DFT results

At the scalar-relativistic r2SCAN level, an isolated neutral Ca–Br atom pair (lowest electronic state found, positive when Br carries the partial positive charge) shows a dipole moment function μ(R) at R = 0.6 Å of -1.37 D, a dipole moment function μ(R) at R = 0.7 Å of -2.10 D, a dipole moment function μ(R) at R = 0.8 Å of -1.74 D, a dipole moment function μ(R) at R = 0.9 Å of -1.43 D, a dipole moment function μ(R) at R = 1 Å of 0.11 D and a dipole moment function μ(R) at R = 1.1 Å of -0.26 D.
According to ωB97X-D3(BJ), gaseous MoO2(OOH)Cl has a permanent electric dipole moment (μ) of 2.62 D.
According to ωB97X-D3(BJ), gaseous CH3OSiH2SiH3 has a permanent electric dipole moment (μ) of 1.21 D.
According to scalar-relativistic r2SCAN, an isolated neutral Y–Mo atom pair (lowest electronic state found, positive when Mo carries the partial positive charge) has a dipole moment function μ(R) at R = 0.7 Å of 0.02 D, a dipole moment function μ(R) at R = 0.8 Å of -0.33 D, a dipole moment function μ(R) at R = 0.9 Å of -0.20 D, a dipole moment function μ(R) at R = 1 Å of 0.08 D, a dipole moment function μ(R) at R = 1.1 Å of 0.18 D and a dipole moment function μ(R) at R = 1.2 Å of 0.11 D.